crystal  symmetry  system  method  remark  E$_{surf}$ [J/m²]
Si$_2$CN$_4$  Aea2, orthorhombic  (100)-oriented surface, 5.5 Å film  DFT (LDA)  doubtful: it includes the strain energy of another functional's geometry  1.54